DFT-HSE06 gives the Fe₁₁Si (010) surface (Cmmm) (11.8 Å thin film) a DOS within ~0.2 eV of E_F of 0.398 states/eV per atom, a spin polarization around the Fermi energy of -49.61 % and a largest local spin magnetic moment μ_spin of 3.143 μ_B. DFT (LDA) gives V₈Mo (I4/mmm) a DOS within ~0.2 eV of E_F of 1.532 states/eV per atom. HISS predicts that the calcium metaplumbate (001) surface (Pnma) (8.5 Å thin film) (remark: doubtful: it includes the strain energy of another functional's geometry) has a surface formation energy of 1.11 J/m2. r²SCAN+D3(BJ)-ATM predicts that a S_As center in ordered InAs₀.₅Sb₀.₅ (P4/nmm) (sublattice concentration 1/8) has a ΔE_sub of -0.55 eV.